| Formula | Symmetry | System | Method | Remark | Mean Fermi velocity [×10⁵ m/s] |
|---|---|---|---|---|---|
| Y2Al | Pnma | r2SCAN structure, axes b < a < c | LAK | - | 2.89 |
| B1 scandium monoselenide | - | r2SCAN structure | PBEsol | the lattice has imaginary phonons at 295 K in one or more functionals | 6.82 |
| K3Hg11 | Immm | r2SCAN structure, axes a < b < c | PBEsol | - | 6.42 |
| SrAg5 | P6/mmm | r2SCAN structure | r2SCAN + SOC | - | 10.1 |